Simulation summary

the gas-phase dissociative ionization e⁻ + ZrCp(NMe2)2 → Zr(NMe2)2 + Cp⁺ + 2 e⁻ was studied in r²SCAN-D4//ωB97X-D3(BJ) (remark: not checked against measurements; a ground state's spin is unsure), where its thermochemical threshold energy at 0 K equals 12.45 eV. the gas-phase ion-pair formation e⁻ + SiCl(OH) → Si(OH)⁺ + Cl⁻ + e⁻ was studied in B2GP-PLYP-D3(BJ)//ωB97X-D3(BJ) (remark: not checked against measurements), where its thermochemical threshold energy at 0 K equals 7.65 eV. dissociative electron ionisation of an isolated SiOF molecule giving neutral SiO, F⁺ and 2 outgoing electrons was studied in CCSD(T)//ωB97X-D3(BJ) (remark: not checked against measurements), where its thermochemical threshold energy at 0 K equals 20.87 eV. Within B2GP-PLYP-D3(BJ)//ωB97X-D3(BJ), the gas-phase dissociative electron attachment e⁻ + PdOCl → PdCl⁻ + O (remark: not checked against measurements) is found to have a thermochemical threshold energy at 0 K of 0.24 eV.